[r2SCAN+U] OsCrO₄ (P2/c): largest atomic moment = 2.30 μB, magnetisation = 0.00 T
[r2SCAN] Ag₂LaBa₂ (P2₁/m): formation energy = -0.21 eV per atom
[r2SCAN] lithium sulfide (Li₂S) (P3̄m1), (0001) surface plane (remark: perhaps lowered by a distortion): surface energy = 0.94 J/m²
[HSE06+D3] MoRuScZnBa₄O₁₂ (Pmmn): calculated band gap = 2.56 eV
[derived from the RPA on the spins' coupling (on r2SCAN+U's orbitals)] Fe₂NaCl₈ (C2/m) (remark: too small to rank the orders): lead of the best antiparallel order over parallel spins by the RPA = 2 meV per magnetic atom
[r2SCAN] RuCo₃ (P6̄m2): calculated band gap = 0.00 eV
[r2SCAN+rVV10] SrTi2H6 (P-1): calculated band gap = 0.00 eV
[r2SCAN+U] InGaV2O6 (P21): calculated band gap = 1.46 eV
[r2SCAN+rVV10] BeHgCu₂O₅ (P2): density = 7.52 g/cm³, energy above competing phases = 86 meV/atom, cohesive energy = 4.08 eV/atom, states at Fermi level = 0.13 per eV per atom
[r2SCAN] Bi₂Au₃Cs₃ (R3̄m), temperature: 300, doping: 20: complexity factor with 10²⁰ electrons per cm³ at 300 K = 1.4, ratio of the best axis's peak power factor with electrons at 300 K to the worst axis's at that doping = 2.3, complexity factor with 10²⁰ holes per cm³ at 300 K = 4.7, ratio of the best axis's peak power factor with holes at 300 K to the worst axis's at that doping = 2.5
[r2SCAN] Mo4Fe3Si5 (Amm2): shear modulus = 129 GPa, Young's modulus = 328 GPa
[r2SCAN] Cu2RuO5 (P2/m): density = 6.25 g/cm³, energy above competing phases = 79 meV/atom, cohesive energy = 4.31 eV/atom, states at Fermi level = 0.16 per eV per atom